PBE+D3(BJ) predicts that Ga3SbTe6 in R3m, rhombohedral has a ΔHf of -0.2 eV atom⁻¹.
r²SCAN gives YSc2N3 in Immm, orthorhombic (remark: doubtful: it includes the strain energy of another functional's geometry) a ΔHf of -2.1 eV atom⁻¹.
GGA-PBEsol predicts that NbTiS4 in I41/a, tetragonal has a ΔHf of -0.9 eV atom⁻¹.
DFT-LDA predicts that PtZrS4 in P2/m, monoclinic (remark: doubtful: it includes the strain energy of another functional's geometry) has a ΔHf of -1.0 eV atom⁻¹.
GGA-PBEsol gives GeSi2N4 in Cc, monoclinic (remark: doubtful: it includes the strain energy of another functional's geometry) a ΔHf of -0.8 eV atom⁻¹.
MACE-MPA-0 (machine-learned potential) gives AlGaSe3 in R3c, rhombohedral a ΔHf of -0.6 eV atom⁻¹.
GGA-PBE predicts that Mn2HgCd in Fm-3m has a ΔHf of 0.3 eV atom⁻¹.
GGA-PBEsol predicts that Ni3CoGeSi in P3m1, trigonal has a ΔHf of -0.4 eV atom⁻¹.